Computed values

Crystal; Space group; Theory; Result
tetragonal Cd₂PdY₃; P4/mmm, #123; DFT-HSE06; bulk modulus 66 GPa
rhombohedral HfScN₂; R3̄m, #166; PET-MAD-S 1.6 (machine-learned potential); "modulus of rigidity (Hill average) 164.2 GPa; aggregate Young's modulus Y (VRH) 394.8 GPa; elastic constant C11 434.4 GPa; elastic constant C12 106.1 GPa; elastic constant C13 122.5 GPa; elastic constant C33 418.1 GPa"